We ran ωB97M-V//ωB97X-D3(BJ) on the gas-phase dissociative electron attachment e⁻ + Ga(EtCp)Me2 → GaMe2 + EtCp⁻ (remark: not checked against measurements) and found that its thermochemical threshold at 0 K is 1.22 eV.
We ran binary-encounter-Bethe (BEB) theory on Hartree-Fock orbitals with an ωB97M-V threshold on gaseous Rh(C2H4)(CO) (name: carbonyl(ethylene)rhodium) (remark: not checked against measurements; Hartree-Fock's electronic state may differ from DFT's) and found that its maximum total electron-impact ionization cross section is 13.5 Å² and its electron ionization (EI) cross-section peak energy is 80 eV.
When a vacancy of Al in theta-Al2O3 (C2/m) (charge 0, spin 3/2, on the Al site with 4 O at a mean 1.77 Å, about C2 symmetry, nucleus: Al with 6 O at 1.85 to 2.02 Å, 1.9 Å from the atom with the most spin, mean of 4 alike) is calculated with PBEsol on HSE06 geometries (remark: the ground state is unsure; the isotropic part lacks core polarization), the isotropic component of the aluminum-27 hyperfine interaction is -7.80 MHz and the ²⁷Al anisotropic hyperfine constant b (A∥ = a + 2b) is 0.34 MHz.
When the band of the bend of GaH bonded to three N (mixed with the wag of H bonded to two Ga; 2 modes per cell) at the reacting site after the step H2(g) → H* + H* (at an adatom and the nearest rest atom (bare Ga and bare Ga)) on clean GaN(0001)-2×2 with Ga adatoms (lateral cell size 1.0 nm²) is calculated with r2SCAN+rVV10 (remark: the product may have lower forms; less sure, as it couples to atoms that were held), the harmonic vibrational frequency of the band's lowest mode is 576 cm-1 and the upper end of the band's harmonic frequency range is 593 cm-1.
When Nb(CH3O)5 adsorbed on Si-terminated NbSi2(10-12) is calculated with optB88-vdW//rev-vdW-DF2 (remark: the same calculation in rev-vdW-DF2 missed its lab check), the E$_{ad}$ (negative = bound) is -2.50 eV and the ΔE$_{form}$ (ref. Nb(s), CH$_4$(g), H$_2$O(g), H$_2$(g)) is -0.47 eV.
When a single Ru atom adsorbed on Mo(110) is calculated with r2SCAN+rVV10, the closest Mo separation at the diffusion saddle point (lowest-barrier hop) is 2.32 angstrom, the height h at the TS of the most favorable hop, above the top atom of the clean surface is 1.80 angstrom, the Bader partial charge at the lowest-barrier hop's transition state is -0.56 e and the Hirshfeld spin moment (absolute value) of the diffusing adatom at the top of the lowest hopping barrier is 0.38 Bohr magnetons.
When CH$_3$Br adsorbate on the silicon-terminated (112) face of tetragonal-phase MoSi$_2$ is calculated with detailed balance with unit sticking on rev-vdW-DF2 (remark: this method missed its lab check on binding energies), the desorption rate constant at 200 °C, log10(k/s⁻¹) is 10.6, the desorption rate constant at 300 °C, log10(k/s⁻¹) is 11.2 and the desorption rate constant at 400 °C, log10(k/s⁻¹) is 11.6.
When C$_2$H$_5$/Ni(111) (simulation cell of 0.85 nm² in the surface plane) is calculated with r2SCAN+rVV10//rev-vdW-DF2 (remark: not checked against measurements), the average formation energy per adsorbate with respect to CH$_4$ and H$_2$ gases, 8.3 adsorbates/nm² is 1.55 eV.
We ran harmonic transition-state theory on RPBE//rev-vdW-DF2 on the reaction SiFI2* → SiI2* + F* on Ni/Si-terminated NiSi(111) (remark: no saddle was found on the path) and found that its log10 of the forward rate coefficient in s⁻¹ at 200 °C is 8.8, its log10 of the forward rate coefficient in s⁻¹ at 300 °C is 9.6 and its log10 of the forward rate coefficient in s⁻¹ at 400 °C is 10.2.
When the gas-phase reaction SiMe3(NEt2) + H2O → SiMe3(OH) + HNEt2 is calculated with transition-state theory on CCSD(T)//PBE0-D3(BJ) (remark: not checked against measurements; the barrier from the reactants' complex may be much higher), the log10 of the pseudo-first-order rate constant in s⁻¹ at 100 Pa of co-reactant and 200 °C is -8.3, the log10 of the pseudo-first-order rate constant in s⁻¹ at 100 Pa of co-reactant and 300 °C is -6.5 and the log10 of the pseudo-first-order rate constant in s⁻¹ at 100 Pa of co-reactant and 400 °C is -5.3.
When polar orthorhombic (Pca21) Hf0.5Zr0.5O2 with Y on 6.25% of the cation sites and compensating vacancies on 1.56% of the O sites ((111) film at -2% biaxial strain, one quasi-random Hf15Zr15Y2O63 cell, single domain, axis 1 the long one and 3 along the polarization as counted from fluorite) is calculated with r²SCAN (remark: not checked against measurements), the piezoelectric stress coefficient e$_{33}$ is -1.54 C/m2, the piezoelectric stress coefficient e$_{31}$ is -0.98 C/m2, the piezoelectric stress coefficient e$_{32}$ is -1.60 C/m2, the piezoelectric stress coefficient e$_{15}$ is -0.12 C/m2 and the piezoelectric stress coefficient e$_{24}$ is 0.74 C/m2.
When the decomposition of surface-bound Mo(CO)6 to surface-bound Mo(CO)5 and CO on silicon-terminated Mo3Si(110) is calculated with harmonic transition-state theory on rev-vdW-DF2 (remark: this method missed its lab check on barriers), the log10 of the forward rate coefficient in s⁻¹ at 200 °C is 4.9, the log10 of the forward rate coefficient in s⁻¹ at 300 °C is 6.1, the log10 of the forward rate coefficient in s⁻¹ at 400 °C is 7.0 and the log10 γ at 300 °C, γ = reaction probability per gas-surface collision is -7.4.
We ran HSE06 on hydrogen replacing oxygen in ferroelectric LiNbO$_3$ (remark: this method missed its lab check on levels) and found that its PL band width W(300 K) for hole capture by the 0 state is 0.75 eV.
When a hydrogen interstitial next to a hydrogen interstitial in hexagonal La$_2$O$_3$ (P$\bar{3}$m1, No. 164) (charge -1, spin 1/2, about C2 symmetry, nucleus: O with 4 La at 2.36 to 2.45 Å and 1 H at 2.46 Å, 2.46 Å from the atom with the most spin, mean of 2 alike) is calculated with DD-PBE0 on HSE06 geometries (remark: this charge is never the stable one), the ¹⁷O Fermi contact term is -11.7 MHz, the b(¹⁷O) in A∥ = a + 2b is -9.73 MHz, the eQV_zz/h at the ¹⁷O nucleus is -0.55 MHz and the Voronoi atomic spin population ρ is 0.054 electrons.
When a Zn atom (bonded to 4 O; 3.44 Å from the defect) at an O vacancy (charge +2; the missing O was bonded to 1 In, 2 Ga and 1 Zn; nearest metals In at 2.2 Å, Zn at 2.4 Å, Ga at 2.5 Å, Ga at 2.8 Å and In at 3.1 Å) in a-InGaZnO$_4$ (cooling rate 3 K/ps) is calculated with LAK on r2SCAN geometries (remark: such values missed their lab check; a learned potential made the glass; the sign means little, as η is near 1), the ⁶⁷Zn quadrupole coupling C_Q (eQV_zz/h) is 32.0 MHz.
We ran PBE0-D3(BJ) on r2SCAN+rVV10 geometries on the reaction Al-O + H2O → Al-OH + H-O of one molecule with one Al-O bond in amorphous Zr2Al2O7 (at one 1.81 Å bond picked for a low transition state, with the attacked Al bonded to 5 O, and the leaving O to 1 Al and 2 Zr at angles of 101° and 125° to the bond) (remark: barely checked against measurements; a learned potential made the glass; other bonds change too; probably about 0.2 eV too low, to judge by coupled cluster on molecules; the search is unsure in glasses with a metal; the attacked bond doesn't fully break) and found that its relative TS energy ΔE$_{TS}$ (w.r.t. the gas-phase reactant and guest-free glass) is 0.22 eV and its barrier height from the molecule's lowest-energy configuration adjacent to the bond is 0.17 eV.
When Mo in place of one Al atom 1.1 Å below the Al-terminated Al3Ti(110) surface is calculated with rev-vdW-DF2, the Mo height above the topmost atoms of the clean surface is -1.33 angstrom, the Mo displacement from the ideal lattice site is 0.22 angstrom, the Mo–Ti nearest-neighbour distance is 2.70 angstrom, the Mo–Al nearest-neighbour distance is 2.78 angstrom, the partial charge on Mo from Bader analysis is -1.00 e and the maximal displacement magnitude among host atoms is 0.11 angstrom.
When nitrogen replacing oxygen in baddeleyite-type HfO$_2$ (O site, CN = 3 (Hf), d$_{avg}$ = 2.08 Å, M = 1 μB (q = +6), 0 μB (q = +5), metastable at q = +5) is calculated with r²SCAN (remark: it has rearranged away from the named sites; an unsure charge correction; one charge would lose its carrier to a band; such energies were too low in their lab check), the vertical emission energy for radiative electron capture at charge state +6 is 3.17 eV.
When the gas-phase dissociative electron attachment e⁻ + Ti(CH2SiMe3)Cl3 → Ti(CH2SiMe3)Cl2⁻ + Cl is calculated with r2SCAN-D4//ωB97X-D3(BJ) (remark: not checked against measurements), the thermochemical threshold at 0 K is 2.98 eV.
We ran ωB97M-V//PBE0-D3(BJ) on gaseous Os(CO)4 and found that its spin multiplicity 2S+1 of the electronic ground state is 1.
We ran ωB97M-V without VV10//ωB97X-D3(BJ) on gaseous SiCl3(acac) (name: (acetylacetonato)trichlorosilane) (remark: not checked against measurements) and found that its mean static electronic polarizability volume α′ is 19.9 Å3.
We ran PBEsol ΔSCF on r2SCAN+rVV10 geometries on an N atom (bonded to 2 C and Zr, and to Si of the surface; one of 3 alike) of intact adsorbed Zr(NMe2)4 on Si-terminated bare CoSi$_2$(111) surface (outermost trilayer Si-Co-Si) (areal coverage of 0.91 per square nanometer) (remark: its lab check passed, but had no case like this) and found that its BE(N 1s) relative to the Fermi edge with single-line experimental calibration is 399.06 eV.
When dissociative attachment of a free electron to an isolated RuS molecule to form Ru⁻ and S is calculated with CCSD(T)//ωB97X-D3(BJ) (remark: not checked against measurements; an atom's spin-orbit lowering may be too small), the thermochemical threshold at 0 K is 2.96 eV.
When the gas-phase reaction Pd(tfac)2 → Pd(tfac) + tfac (tfac: trifluoroacetylacetonato) is calculated with ωB97M-V//PBE0-D3(BJ) (remark: not checked against measurements; unsure, as CCSD(T) disagrees), the bond dissociation enthalpy, ΔH_298 is 322.4 kJ/mol, the free energy change ΔG for the reaction at 298 K, 1 bar is 252 kJ/mol, the free energy change ΔG for the reaction at 500 K, 1 bar is 202 kJ/mol and the free energy change ΔG for the reaction at 700 K, 1 bar is 152 kJ/mol.